Q: What does vdW-DF-cx give for Pb3RuFe2O9 (P4/mmm, no. 123)?
A: The theoretical bandgap energy is 0.00 eV.

Task: estimate the r²SCAN+rVV10 result for Mn2Fe3AlS8 (R-3m, no. 166).
Answer: electronic density of states near the Fermi level (within about 0.4 eV) 0.270 states/eV per atom, electron spin polarization in an energy window around EF -56.70 % and maximum local spin moment 3.902 μB